First-principles data

In the lab, unstrained SnO2 (tetragonal, P42/mnm) shows a band gap of 3.6 eV.
Task: estimate the GGA-PBEsol result for rutile SnO2 (P42/mnm) (+1.5% biaxial strain in the (100) plane).
Answer: calculated band gap 0.7 eV

Task: estimate the BEEF-vdW result for KTlI2 (R3m).
Answer: volume 48 Å³/atom